Q: What does PBEsol ΔSCF on r2SCAN+rVV10 geometries give for a Si atom (in H6NSi3; bonded to 2 H and N, and to 2 Mo of the surface; one of 3 alike) of reacted trisilylamine (split into H7NSi3 (on Mo) and 2 × H (on Mo)) on clean Mo(110) surface (surface coverage 0.89 nm⁻²) (remark: its lab check passed, but had no case like this; other products may be lower)?
A: The Si 2p3/2 BE (vs. EF, one-point calibration to experiment) is 100.12 eV.

Task: estimate the rev-vdW-DF2//r2SCAN+rVV10 result for SF₆ on Si₀.₅Ge₀.₅(100)-(2×1):H, one H on every dimer atom (molecularly adsorbed at 0.82 per nm²) (remark: not checked against measurements; one random arrangement of the alloy; at best metastable, as a reacted form is lower in r2SCAN+rVV10).
Answer: electronic adsorption energy ΔE_ads, exothermic negative -0.20 eV

Q: What does r2SCAN meta-GGA give for an O atom (bonded to 1 In, 1 Ga and 2 Zn; 3.42 Å from the defect) at an O vacancy holding one H (charge -1; as H on metal; the missing O was bonded to 1 Ga and 2 Zn; nearest metals Zn at 1.6 Å, Ga at 1.7 Å, Zn at 2.1 Å, Zn at 2.8 Å and Zn at 3.7 Å) in amorphous InGaZnO4 of low density (5.24 g/cm³) (remark: not checked against measurements; a learned potential made the glass; it may ionize in a larger cell; metals trap two of the electrons, and in HSE06 such forms are almost never as stable as charge +1; without the cell's charged background, about 0.2 eV higher per unit of positive charge; with the core hole its sign may differ)?
A: The initial-state contribution to the O 1s binding energy shift from the average over O atoms in the defect-free film is 0.10 eV and the ΔEB(O 1s, initial state) with respect to the same site in the defect-free cell is -0.17 eV.

Q: What does r2SCAN+rVV10//rev-vdW-DF2 give for the surface reaction Ta(NH₂)F₃(ads) → Ta(HF)(NH)F₂(ads) on N-terminated ε-TaN(10-11) (remark: the same calculation in rev-vdW-DF2 missed its lab check)?
A: The forward activation barrier from the adsorbed reactant is 2.22 eV.

Task: estimate the HSE06 (relaxed in HSE06) result for substitutional hydrogen on an oxygen site, H_O, in amorphous indium gallium zinc oxide (In:Ga:Zn = 1:3:2) (23 sampled electron trap sites, EF at the CBM) (remark: a learned potential made the glass; not checked against measurements).
Answer: fraction of sites with stable charge state +1 87 % and fraction of sites with stable charge state -1 13 %

Q: What does ωB97M-V//ωB97X-D3(BJ) give for the gas-phase dissociation InCl(OiPr)⁻ → In(OiPr) + Cl⁻ (remark: not checked against measurements)?
A: The fragmentation energy at 0 K is 1.47 eV.

Task: estimate the r2SCAN+rVV10 result for an In atom (bonded to 3 C, and to Si of the surface) of intact adsorbed InMe3 on bare Si(100), with buckled dimers (p(2×2)) (coverage 0.85 per nm²) (remark: at best metastable, as a reacted form is lower).
Answer: minimum bond distance r_min(In–C) 2.18 Å, largest bonded In–C distance 2.21 Å, adsorbate–surface In–Si bond length 2.83 Å and height z (z = 0 at the top heavy atom of the adsorbate-free surface) 2.3 Å

Task: estimate the r2SCAN+rVV10 result for EtOH adsorbed on hydroxylated wurtzite ZnO(0001), with 5.6 bridging OH per nm² (coverage 0.92 per nm², intact) (remark: the slab has an unscreened polarization field; at best metastable, as a reacted form is lower in r2SCAN+rVV10; a bond of the surface opens).
Answer: energy cost of deforming the surface to its adsorbed geometry 0.83 eV, adsorbate strain energy (distortion/interaction analysis) 0.43 eV, E_int between the deformed adsorbate and surface -2.50 eV and Ec^nl contribution to E_ads -0.26 eV

Q: What does HSE06 on r2SCAN geometries give for a Zn atom (bonded to 4 O at 1.89 to 2.17 Å) in amorphous In-Ga-Zn oxide (In:Ga:Zn = 3:1:2) (defect-free, quenched sample 7) (remark: such values missed their lab check; a learned potential made the glass)?
A: The ⁶⁷Zn quadrupole coupling C_Q (eQV_zz/h) is -25.5 MHz.

Q: What does r2SCAN on rescaled PBEsol geometries give for an unsupported (110) film with a thickness of 1.2 nm, made of CoAl (Pm-3m) (number of atomic layers: 6, T: 300 K, transport axis: [001]) (remark: not checked against measurements)?
A: The Sharvin conductance per unit width is 10.6 G₀/nm, the ballistic conductance per unit area is 0.685 ×10¹⁵ S/m², the (G_bal/A)/(G_bal/A)_bulk is 1.65 and the bulk-normalized conductivity (CRTA, same τ as bulk) is 1.25.

Q: What does r2SCAN-D4//ωB97X-D3(BJ) give for gaseous P4 (name: tetraphosphorus) (remark: this method's mean absolute error is over its lab check's limit)?
A: The vertical ionisation energy (VIE) is 9.65 eV.

Task: estimate the optB88-vdW//rev-vdW-DF2 result for cyclo-CH(SiCl₃)CHCHCHCH_ads at the Co/Si-terminated CoSi(100) surface (remark: the same calculation in rev-vdW-DF2 missed its lab check).
Answer: adsorbate binding energy (negative = attractive) -1.59 eV and formation energy ΔEf with respect to gaseous HCl, SiH₄, CH₄ and H₂ 1.73 eV